Computed values

According to HISS, C_O near the a-Al2O3/a-InGaZn4O7 interface (6.6 Å into the amorphous InGaZn4O7 from interface 1) (remark: one site in one model; the glass itself may hold the carrier; a nearby site is lower; a lower state of another sort isn't counted; includes a wider rearrangement of the stack; an unsure charge correction; the same calculation in HSE06 missed its lab check) has a Fermi level above the amorphous InGaZn4O7 VBM at which charge states +6 and +4 have equal formation energy of 2.47 eV. According to HSE, Ga_Hf near the a-HfO2/a-InGaZn4O7 interface (3.8 Å into the amorphous HfO2 from interface 1, at a site bonded to 7 O) (remark: one site in one model; a metastable level; includes a wider rearrangement of the stack; involves a charge at which the stack's own anions bond to each other; not converged with the cell's size; its depth differs with its charge; this method missed its lab check) has a Fermi level above the amorphous InGaZn4O7 VBM at which charge states +1 and 0 have equal formation energy of 2.05 eV, an Ec − E(+1/0), amorphous InGaZn4O7 of 0.43 eV, a Fermi level above the amorphous HfO2 VBM at which charge states +1 and 0 have equal formation energy of 1.86 eV and an Ec − E(+1/0), amorphous HfO2 of 3.69 eV.